Computed values

Calculations on an added O atom (bonded to 1 Si at 1.62 Å and 1 Hf at 1.97 Å with an angle of 149°; 0.7 Å into the amorphous SiO2 from the interface) at interstitial O (charge 0; 0.7 Å into the amorphous SiO2 from the interface) in a stack of amorphous HfO₂/amorphous SiO₂ heterostructure with PBEsol ΔSCF on HSE06 geometries (remark: atoms' shifts narrowly missed their lab check; one small model of the interface; includes a wider rearrangement of the stack; atoms move off their sites; includes this model's interface dipole) yield an oxygen 1s binding energy minus its average over the interior of the amorphous HfO₂ lacking the defect of 0.55 eV, an O 1s ΔBE (initial-state part, ref. mean BE inside a-HfO₂ without the defect) of -0.07 eV and a screening contribution to the O 1s binding-energy shift with respect to the average inside the a-HfO₂ without the defect of 0.62 eV.

With PBE0-D3(BJ)//ωB97X-D3(BJ), we obtain for the protonolysis reaction AlH(CH₃)₂(g) + CH₃CH₂OH(g) → AlH(CH₃CH₂O)(CH₃)(g) + CH₄(g) an enthalpy of reaction at 298 K of -139.9 kJ/mol.

With ωB97X-D3(BJ), we obtain for an intermediate of the gas-phase ligand exchange Ir(Me-amd)(CO)2 + Si2H6 → IrH(CO)2 + CH3NC(CH3)N(CH3)SiH2SiH3 (singlet, whose only reacting bonds are the old Ir-N and the new Ir-H; Me-amd: N,N'-dimethylacetamidinate) a ΔS with respect to the free reactants at 298 K and 1 bar of -174.4 J/(mol K), a length of the additional Ir-Si bond between the two reactants of 2.40 Å, a Mayer bond order of the additional Ir–Si bond between the two reactants of 0.78 and a Hirshfeld partial charge summed over the first reactant's atoms of 0.22 e.

Calculations on an O atom (bonded to 3 In at 2.07 to 2.12 Å) in amorphous phase of In-Ga-Zn-O with 2:1:2 cation stoichiometry (defect-free, quenched sample 6) with HSE06 on r²SCAN geometries (remark: such values missed their lab check; a learned potential made the glass) yield a ¹⁷O quadrupolar coupling constant C_Q of 5.29 MHz.